hydrolytic cleavage in water of the silicon–bromine bond on a halogen-etched silicon surface modeled as a SiH(SiH3)2–Br cluster, in neat water with 3 additional explicit waters, associative route
functional: ωB97M-V/C-PCM//B3LYP-D4
remark: this method missed its lab check; rough, as its top isn't a saddle
free energy of activation ΔG_act (25 °C, max. rise from reactants or any prior minimum): 26.8 kJ/mol
log₁₀(k_TST/s⁻¹) per bond (pure H₂O, 25 °C): 8.1

oxidation of the Si-Si bond in the silicon cluster model SiH2(SiH3)-SiH3 by Br2 in aqueous solution, oxidation by a one-step mechanism, 1 mol dm⁻³ etchant, 3 explicit water molecules added
functional: PBE0-D3(BJ)/SMD//B3LYP-D4
remark: this method missed its lab check; a lower path may exist
free energy of activation ΔG_act (25 °C, max. rise from reactants or any prior minimum): 61.6 kJ/mol
log₁₀(k_TST/s⁻¹) per bond (25 °C, [etchant] = 1 M): 2.0